A Cl atom (bonded to Cl, and to Al of the surface) of intact adsorbed Cl2 on bare AlN(10-10) (coverage 1.08 per nm²) was studied in r2SCAN ΔSCF on r2SCAN+rVV10 geometries (remark: not checked against measurements; at best metastable, as a reacted form is lower; less sure, as electrons probably drifted into a level that the hole pulls down), where its core-level Cl 2p3/2 binding-energy shift (relative to Cl bonded to Cl in gaseous Cl2) equals -3.00 eV and its final-state (screening) part of the Cl 2p3/2 shift (relative to Cl bonded to Cl in gaseous Cl2) equals -2.74 eV.
Within HSEsol, a complex of S at the N position and Cd at the Ga position (S_{N}–Cd_{Ga}) in wurtzite GaN [P63mc, #186] (charge-state-specific ground-state geometry) (remark: not checked against measurements) is found to have a lowest principal value of the elastic dipole (positive if it expands the crystal) (charge 0) of 22.4 eV, a middle principal value of the elastic dipole (positive if it expands the crystal) (charge 0) of 26.2 eV and a highest principal value of the elastic dipole (positive if it expands the crystal) (charge 0) of 26.5 eV.